polar orthorhombic (Pca21) Hf0.5Zr0.5O2, (101) film, -2% biaxial strain, Hf16Zr16O64 SQS cell, homogeneous polarization switching via the tetragonal phase
functional: DFT-r2SCAN
remark: not checked against measurements
Psp (half the switching charge along c): 56.2 μC/cm²

oxygen-doped wurtzite AlN (6.25% of the anion sites) with 2.08% compensating cation vacancies, (0001) film at 0% biaxial strain, Al47N45O3 cell, uniform polarization reversal through the layered hexagonal structure
functional: r2SCAN+rVV10
Psp (half the switching charge along c): 130.8 μC/cm²
mean anion displacement relative to the cations: 1.168 Å
effective charge per anion over the polarization reversal path: -2.89 e

Ga-doped wurtzite Zn0.67Mg0.33O with Ga on 4.17% of cation sites and charge-compensating vacancies on 2.08% of cation sites, no applied stress, one quasirandom Zn29Mg16Ga2O48 supercell, single-domain homogeneous reversal by way of the h-BN-type structure
functional: DFT-PBEsol
Psp (half the switching charge along c): 81.4 μC/cm²

wurtzite AlN with Ga on 4.17% of the cation sites and Gd on 4.17% of the cation sites, stress-free, one quasi-random Al44Ga2Gd2N48 cell, uniform polarization reversal through the layered hexagonal structure
functional: DFT (LDA)
Psp (half the switching charge along c): 132.6 μC/cm²

polar orthorhombic (space group No. 29) HfO2 with La on 6.25% of cation sites, compensating V_O on 1.56% and uncompensated V_O on 1.56% of O sites, zero stress, one Hf30La2O62 SQS supercell, coherent switching, oxygen moving across the cation planes, Pbcm pathway
functional: DFT-r2SCAN
remark: not checked against measurements; an electronic state is unsure
Psp (half the switching charge along c): 71.7 μC/cm²